- monoclinic hafnium platinum germanide (HfPt2Ge3) (space group Pm, no. 6): DFT-LDA N(E) within ~0.2 eV of E_F 0.582 states/eV per atom
- tetragonal tungsten trioxide (space group P-421m, no. 113), -1.5% biaxial strain in the (100) plane: GGA-PBEsol E_strain 1.457 meV per atom, half-trace of the in-plane stress tensor (compression negative) -1.652 GPa